[SCAN] Al2CS in P3m1, -1.6% biaxial strain in the (11-20) plane (remark: doubtful: the k-points may have missed a band edge, or a crossing of bands): m_e* = 0.37 m0
[r2SCAN] gold aluminum platinum fluoride AuAlPt2F12 in P-1, No. 2 (remark: doubtful): m_e* = 3.60 m0
[PBE] HfZrGeSiO8 in P-1, No. 2: m_e* = 0.44 m0
[PBE+rVV10L] BaCdSbF in P4/nmm, No. 129 (remark: doubtful: the gap is so narrow that the bands may be inverted): m_e* = 0.19 m0
[PBEsol] GST-124 (GeSb2Te4), 2D form, in-plane ε_xx = ε_yy = +0.75% (remark: doubtful: the gap is so narrow that the bands may be inverted): m_e* = 0.09 m0
[r2SCAN] InAu7O4 in C2/m (remark: doubtful): m_e* = 0.37 m0
[PBE] hafnium tungsten oxide HfWO5 in Pmc21, No. 26, at the lattice parameters of TiWO5 (remark: doubtful): m_e* = 3.65 m0
[PBE] SiGe in C2/m, +0.75% biaxial strain in the (100) plane (remark: doubtful): m_e* = 0.29 m0
[mBJ] tungsten molybdenum selenide W3MoSe8 in Pmm2, No. 25 (remark: doubtful): m_e* = 0.77 m0
[optB88-vdW] KLiH2Te2 in Pm, No. 6, +0.8% strain applied along the [001] axis: m_e* = 0.51 m0
[PBEsol] HgZn3S2Se2 in Pmm2, No. 25: m_e* = 0.08 m0
[PBE] LaSnScTiO6 in F-43m, No. 216, at the lattice parameters of LaSnAlTiO6: m_e* = 0.81 m0
[LDA] tin zinc oxide Sn7ZnO8 in Pmm2, No. 25, -1.5% biaxial strain parallel to (001), zero out-of-plane strain: m_e* = 0.39 m0
[AM05] barium lead titanium oxide BaPbTi2O6 in Pmm2, No. 25, ε_biax = -3% in the (100) plane (remark: doubtful: it relaxed to a cell whose proportions differ from the given one's by over 8%): m_e* = 0.67 m0
[revPBE+D3(BJ)] Si2GeO6 in C2, +1.5% biaxial strain in the (001) plane: m_e* = 0.57 m0
[PBEsol] pyrite-type zinc diselenide (remark: doubtful: the k-points may have missed a band edge, or a crossing of bands): m_e* = 0.38 m0
[GFN1-xTB (tight binding)] zirconium titanium oxide ZrTi3O8 in Cm, No. 8, at p = 10 GPa (remark: doubtful): m_e* = 2.63 m0
[LDA] WMoS2Se2 in Pm, +3% biaxial strain in the (001) plane: m_e* = 0.43 m0
[revPBE] magnesium cadmium zinc oxide MgCd2ZnO4 in P3m1, No. 156: m_e* = 0.13 m0
[PBEsol] yttrium tantalum niobium oxide Y2TaNbO8 in Immm, No. 71: m_e* = 0.97 m0
[rSCAN] Ti2N2O in Cmc21, No. 36, -3% biaxial strain parallel to (100), zero out-of-plane strain: m_e* = 1.30 m0
[revPBE] AgNaHI in P4mm, No. 99: m_e* = 0.29 m0
[PBE] CdAlS2Cl in P2/m, No. 10: m_e* = 0.25 m0
[vdW-DF-C09] magnesium hafnium oxide Mg3Hf2O7 in Cmc21, No. 36: m_e* = 0.41 m0
[PBE] β-Si3N4 in P63/m, +1.6% uniaxial strain along [0001]: m_e* = 0.50 m0; vs experiment: Si3N4 (amorphous): electron mass 0.5 m_e (film, approximate value)
[PBE] GaAl4P3As2 in Imm2 (remark: doubtful): m_e* = 0.35 m0
[r2SCAN] cadmium zinc aluminum oxide CdZn2Al2O6 in R3m, No. 160: m_e* = 0.38 m0
[PBE] platinum palladium fluoride PtPdF8 in C2, No. 5, +1% strain applied along the [100] axis (remark: doubtful: the k-points may have missed a band edge, or a crossing of bands): m_e* = 3.61 m0
[LDA] scandium tantalum niobium oxide Sc2TaNbO8 in P2, No. 3, sheared by +2.25% between the [010] and [100] axes: m_e* = 1.91 m0
[PBE] strontium zirconium titanium oxide Sr2ZrTiO6 in I4/m, No. 87, +3% biaxial strain parallel to (110), zero out-of-plane strain (remark: doubtful): m_e* = 0.84 m0
[PBEsol] HfSnO4 in P21/m, on the lattice of HfTiO4: m_e* = 0.47 m0
[GLLB-SC] monoclinic hafnium(IV) oxide in P21/c, No. 14: m_e* = 1.62 m0